First-principles data

Crystal  Method  Theoretical lowest direct bandgap [eV]  Quasiparticle weight at the valence band maximum  Quasiparticle weight at the conduction band minimum  Theoretical band gap with SOC [eV]  Theoretical direct gap Eg,dir with spin-orbit coupling included [eV]  lab value
Gd2S3-type yttrium oxide  GW (G0W0 from r²SCAN)  4.82  0.77  0.83  4.82  4.82  Y2O3 (Ia-3): band gap = 5.6 eV (approximate value), band gap = 5.5 eV